Computed values

formula; symmetry; case; method; remark; net magnetization [Bohr magnetons per atom]
NiCu intermetallic; No. 187; -; PBE; doubtful; 0.00
B2 MnNi; No. 221; (110) face, d_slab = 16.3 Å; WC; -; 2.18